First-principles data

* Ga in place of one Si atom in the top plane of the Si-terminated TaSi2(10-12) surface: RPBE on rescaled rev-vdW-DF2 geometries (remark: the same calculation in rev-vdW-DF2 missed its lab check on pure metals) E_subst for Ga replacing Si, with μ(Ga) = E(GaH3, gas) − (3/2)E(H2, gas) and μ(Si) = E(solid Si) per atom -0.87 eV, energy of the impurity at this site relative to the same kind of site 4.2 Å deep (negative means more stable here) -0.28 eV
* amorphous 1:1:2 indium-gallium-zinc oxide, O atom (of a hydroxyl; neighbours Zn at 2.03 Å (which has 4 O), Zn at 2.17 Å (3 O), In at 2.22 Å (6 O); H at 0.971 Å; 0.97 Å from the defect) at interstitial H (charge -1; as a hydroxyl; nearest metals Zn at 2.3 Å, Zn at 2.4 Å, In at 2.5 Å, Zn at 2.8 Å and Zn at 3.1 Å): LAK on r²SCAN geometries (remark: such values missed their lab check; a learned potential made the glass; metals trap two of the electrons, and in HSE06 such forms are almost never as stable as charge +1) C_Q (e²qQ/h) of ¹⁷O -6.26 MHz, asymmetry parameter of the nuclear quadrupole interaction 0.41